PtSn$_{2}$S$_{5}$Se in P3m1
functional: HSE06@PBE
calculated lowest direct band-gap energy E$_{dir}$: 2.013 eV